Computed values

DFT-LDA gives HfSn$_3$S$_3$Se$_5$ (#156) ((0001) in-plane biaxial strain of +2%) an absorption edge at α = 10 μm⁻¹ of 1.541 eV, a reflectivity R(λ = 589 nm) of 41.33 %, a refractive index at 589 nm of 4.058, an imaginary part of the refractive index at 589 nm of 1.444, a refractive index at 193 nm of 1.469 and an imaginary part of the refractive index at 193 nm of 2.450.
HSE06 hybrid DFT gives AlBiBr$_6$ (#148) an absorption edge at α = 10 μm⁻¹ of 3.542 eV, a reflectivity R(λ = 589 nm) of 17.30 %, a refractive index at 589 nm of 2.425, an imaginary part of the refractive index at 589 nm of 0.000, a refractive index at 193 nm of 1.280 and an imaginary part of the refractive index at 193 nm of 1.025.
TASK predicts that PbTiO$_3$ (lead titanate) (#167) has an absorption edge at α = 10 μm⁻¹ of 3.422 eV, a reflectivity R(λ = 589 nm) of 20.72 %, a refractive index at 589 nm of 2.671, an imaginary part of the refractive index at 589 nm of 0.000, a refractive index at 193 nm of 2.553 and an imaginary part of the refractive index at 193 nm of 1.341. In experiments on PbTiO3 (P4mm), the refractive index is 2.668 (ceramic, at 633 nm).
OFR2 gives CaH$_2$ (calcium hydride) (#225) an absorption edge at α = 10 μm⁻¹ of 3.589 eV, a reflectivity R(λ = 589 nm) of 12.47 %, a refractive index at 589 nm of 2.092, an imaginary part of the refractive index at 589 nm of 0.000, a refractive index at 193 nm of 1.675 and an imaginary part of the refractive index at 193 nm of 0.700.
r2SCAN meta-GGA predicts that CdNaF$_3$ (#161) (uniaxially strained by +2% along [11$\bar{2}$0], zero transverse strain) has an absorption edge at α = 10 μm⁻¹ of 5.562 eV, a reflectivity R(λ = 589 nm) of 3.402 %, a refractive index at 589 nm of 1.452, an imaginary part of the refractive index at 589 nm of 0.000, a refractive index at 193 nm of 1.610 and an imaginary part of the refractive index at 193 nm of 0.268.
HSE06+D3 gives AlGaSe$_2$ (#187) ((0001) in-plane biaxial strain of -2%) an absorption edge at α = 10 μm⁻¹ of 3.603 eV, a reflectivity R(λ = 589 nm) of 20.52 %, a refractive index at 589 nm of 2.657, an imaginary part of the refractive index at 589 nm of 0.000, a refractive index at 193 nm of 2.511 and an imaginary part of the refractive index at 193 nm of 2.225.
GW (G0W0 from r2SCAN) gives H$_4$PdO$_2$I$_2$ (#53) (under 2.5 GPa) an absorption edge at α = 10 μm⁻¹ of 1.881 eV, a reflectivity R(λ = 589 nm) of 30.03 %, a refractive index at 589 nm of 2.972, an imaginary part of the refractive index at 589 nm of 1.102, a refractive index at 193 nm of 2.252 and an imaginary part of the refractive index at 193 nm of 0.329.
TASK gives CuSiAsS (#160) an absorption edge at α = 10 μm⁻¹ of 2.382 eV, a reflectivity R(λ = 589 nm) of 29.07 %, a refractive index at 589 nm of 3.288, an imaginary part of the refractive index at 589 nm of 0.391, a refractive index at 193 nm of 2.259 and an imaginary part of the refractive index at 193 nm of 1.722.
SCAN predicts that Sb$_2$TeO$_6$ (#68) has an absorption edge at α = 10 μm⁻¹ of 2.552 eV, a reflectivity R(λ = 589 nm) of 23.45 %, a refractive index at 589 nm of 2.877, an imaginary part of the refractive index at 589 nm of 0.045, a refractive index at 193 nm of 2.140 and an imaginary part of the refractive index at 193 nm of 1.572.
MN12-SX gives Al$_2$SSe$_2$ (#109) (under 2 GPa) an absorption edge at α = 10 μm⁻¹ of 4.947 eV, a reflectivity R(λ = 589 nm) of 14.91 %, a refractive index at 589 nm of 2.258, an imaginary part of the refractive index at 589 nm of 0.000, a refractive index at 193 nm of 3.017 and an imaginary part of the refractive index at 193 nm of 1.755.
M06 predicts that ScLiK$_2$Br$_6$ (#127) has an absorption edge at α = 10 μm⁻¹ of 4.717 eV, a reflectivity R(λ = 589 nm) of 8.325 %, a refractive index at 589 nm of 1.811, an imaginary part of the refractive index at 589 nm of 0.000, a refractive index at 193 nm of 1.723 and an imaginary part of the refractive index at 193 nm of 0.434.
evGW0@PBEsol predicts that Bi$_2$SrO$_6$ (#162) (uniaxial strain ∥ [11$\bar{2}$0]: +1%) has an absorption edge at α = 10 μm⁻¹ of 3.613 eV, a reflectivity R(λ = 589 nm) of 12.05 %, a refractive index at 589 nm of 2.063, an imaginary part of the refractive index at 589 nm of 0.000, a refractive index at 193 nm of 2.057 and an imaginary part of the refractive index at 193 nm of 0.580.
B1WC gives SiC (silicon carbide) (#156) (uniaxial strain ∥ [1$\bar{1}$00]: +1%) an absorption edge at α = 10 μm⁻¹ of 5.644 eV, a reflectivity R(λ = 589 nm) of 19.10 %, a refractive index at 589 nm of 2.553, an imaginary part of the refractive index at 589 nm of 0.000, a refractive index at 193 nm of 3.795 and an imaginary part of the refractive index at 193 nm of 0.637. In experiments on unstrained SiC (moissanite, P63mc), the refractive index is 2.67.
r2SCAN meta-GGA gives Sc$_2$Ba$_2$O$_5$ (#55) an absorption edge at α = 10 μm⁻¹ of 4.795 eV, a reflectivity R(λ = 589 nm) of 12.69 %, a refractive index at 589 nm of 2.106, an imaginary part of the refractive index at 589 nm of 0.000, a refractive index at 193 nm of 2.348 and an imaginary part of the refractive index at 193 nm of 1.149.
TASK predicts that cubic calcium titanate (#221) has an absorption edge at α = 10 μm⁻¹ of 3.571 eV, a reflectivity R(λ = 589 nm) of 15.48 %, a refractive index at 589 nm of 2.298, an imaginary part of the refractive index at 589 nm of 0.000, a refractive index at 193 nm of 1.727 and an imaginary part of the refractive index at 193 nm of 1.183. In the lab, CaTiO3 (perovskite, orthorhombic, Pnma) shows a refractive index of 2.38 (at 589 nm).
DFT (PBEsol) gives MoPb$_3$O$_6$ (#12) ((001) in-plane biaxial strain of -2%) an absorption edge at α = 10 μm⁻¹ of 1.987 eV, a reflectivity R(λ = 589 nm) of 35.80 %, a refractive index at 589 nm of 3.855, an imaginary part of the refractive index at 589 nm of 0.667, a refractive index at 193 nm of 2.042 and an imaginary part of the refractive index at 193 nm of 1.429.
B3PW91 gives Sr2CoZnO2S2 (P3m1) an absorption edge at α = 10 μm⁻¹ of 3.954 eV, a reflectivity R(λ = 589 nm) of 11.61 %, a refractive index at 589 nm of 2.034, an imaginary part of the refractive index at 589 nm of 0.000, a refractive index at 193 nm of 2.317 and an imaginary part of the refractive index at 193 nm of 0.321.
HSE06 hybrid DFT gives CuAlS2 (R3m) an absorption edge at α = 10 μm⁻¹ of 3.068 eV, a reflectivity R(λ = 589 nm) of 20.22 %, a refractive index at 589 nm of 2.633, an imaginary part of the refractive index at 589 nm of 0.036, a refractive index at 193 nm of 2.829 and an imaginary part of the refractive index at 193 nm of 1.221. In experiments on CuAlS2 (chalcopyrite, I-42d), the refractive index is 2.4.
HLE17 gives Al$_5$P$_2$As$_3$ (#119) (under 1 GPa) an absorption edge at α = 10 μm⁻¹ of 3.618 eV, a reflectivity R(λ = 589 nm) of 23.43 %, a refractive index at 589 nm of 2.877, an imaginary part of the refractive index at 589 nm of 0.000, a refractive index at 193 nm of 1.878 and an imaginary part of the refractive index at 193 nm of 2.818.
HSE12 gives ordered AgTe0.25Se0.25S1.5 (P1, #1) an absorption edge at α = 10 μm⁻¹ of 2.969 eV, a reflectivity R(λ = 589 nm) of 23.25 %, a refractive index at 589 nm of 2.862, an imaginary part of the refractive index at 589 nm of 0.000, a refractive index at 193 nm of 2.254 and an imaginary part of the refractive index at 193 nm of 1.297.
HSE06 hybrid DFT predicts that NbSc$_2$LiO$_6$ (#146) has an absorption edge at α = 10 μm⁻¹ of 5.677 eV, a reflectivity R(λ = 589 nm) of 11.05 %, a refractive index at 589 nm of 1.996, an imaginary part of the refractive index at 589 nm of 0.000, a refractive index at 193 nm of 2.635 and an imaginary part of the refractive index at 193 nm of 0.769.
DFT (PBEsol) predicts that Pb$_2$CaO$_5$ (#2) has an absorption edge at α = 10 μm⁻¹ of 1.803 eV, a reflectivity R(λ = 589 nm) of 21.37 %, a refractive index at 589 nm of 2.561, an imaginary part of the refractive index at 589 nm of 0.589, a refractive index at 193 nm of 2.274 and an imaginary part of the refractive index at 193 nm of 0.796.
mTASK predicts that CuC2N3 (Cmcm) (+3.6% shear strain between [001] and [100]) has an absorption edge at α = 10 μm⁻¹ of 3.432 eV, a reflectivity R(λ = 589 nm) of 12.93 %, a refractive index at 589 nm of 2.123, an imaginary part of the refractive index at 589 nm of 0.000, a refractive index at 193 nm of 1.512 and an imaginary part of the refractive index at 193 nm of 1.148.
r2SCAN meta-GGA gives GeSe$_2$ (germanium diselenide) (#92) an absorption edge at α = 10 μm⁻¹ of 2.137 eV, a reflectivity R(λ = 589 nm) of 34.04 %, a refractive index at 589 nm of 3.764, a refractive index at 193 nm of 2.006 and an imaginary part of the refractive index at 193 nm of 1.787. In experiments on GeSe2 (phase not stated), the refractive index is 2.65 (at 589 nm, least principal value).
r2SCANh gives InGa6P4Sb3 (Cm) (+1.5% uniaxial strain along [010], other dimensions held) an absorption edge at α = 10 μm⁻¹ of 2.284 eV, a reflectivity R(λ = 589 nm) of 35.12 %, a refractive index at 589 nm of 3.876, an imaginary part of the refractive index at 589 nm of 0.351, a refractive index at 193 nm of 1.384 and an imaginary part of the refractive index at 193 nm of 2.825.
mBJ predicts that Al2GeS (I-42d) (at 2 GPa) has an absorption edge at α = 10 μm⁻¹ of 2.640 eV, a reflectivity R(λ = 589 nm) of 29.87 %, a refractive index at 589 nm of 3.410, an imaginary part of the refractive index at 589 nm of 0.019, a refractive index at 193 nm of 1.437 and an imaginary part of the refractive index at 193 nm of 2.074.
r2SCAN meta-GGA gives Sc$_2$BaTe$_4$O$_{12}$ (#2) (uniaxial strain ∥ [100]: -3.6%) an absorption edge at α = 10 μm⁻¹ of 4.294 eV, a reflectivity R(λ = 589 nm) of 11.74 %, a refractive index at 589 nm of 2.042, an imaginary part of the refractive index at 589 nm of 0.000, a refractive index at 193 nm of 2.269 and an imaginary part of the refractive index at 193 nm of 1.245.
SOGGA11-X predicts that CuF3 (C2/m) (+4.5% shear strain between [010] and [001]) (remark: doubtful: the result may have an error that comes from the set-up or the analysis) has an absorption edge at α = 10 μm⁻¹ of 6.601 eV, a reflectivity R(λ = 589 nm) of 5.614 %, a refractive index at 589 nm of 1.621, a refractive index at 193 nm of 2.232 and an imaginary part of the refractive index at 193 nm of 0.006.
rev-vdW-DF2 predicts that ZnNaI$_3$ (#12) has an absorption edge at α = 10 μm⁻¹ of 2.963 eV, a reflectivity R(λ = 589 nm) of 17.01 %, a refractive index at 589 nm of 2.404, an imaginary part of the refractive index at 589 nm of 0.000, a refractive index at 193 nm of 2.029 and an imaginary part of the refractive index at 193 nm of 1.750.
mBJ gives MoS2 (P-6m2) an absorption edge at α = 10 μm⁻¹ of 1.813 eV, a reflectivity R(λ = 589 nm) of 36.68 %, a refractive index at 589 nm of 3.980, an imaginary part of the refractive index at 589 nm of 0.585, a refractive index at 193 nm of 1.681 and an imaginary part of the refractive index at 193 nm of 2.406. As measured, MoS2 (molybdenite, P63/mmc) has a refractive index of 4.7 (at 589.3 nm).
DD-r2SCANH gives Be$_7$HgS$_5$Se$_3$ (#156) an absorption edge at α = 10 μm⁻¹ of 4.950 eV, a reflectivity R(λ = 589 nm) of 16.85 %, a refractive index at 589 nm of 2.393, an imaginary part of the refractive index at 589 nm of 0.000, a refractive index at 193 nm of 3.151 and an imaginary part of the refractive index at 193 nm of 0.574.
HSE06 hybrid DFT gives CdAs$_2$ (cadmium diarsenide) (#98) an absorption edge at α = 10 μm⁻¹ of 2.189 eV, a reflectivity R(λ = 589 nm) of 37.09 %, a refractive index at 589 nm of 4.080, an imaginary part of the refractive index at 589 nm of 0.371, a refractive index at 193 nm of 1.444 and an imaginary part of the refractive index at 193 nm of 2.314.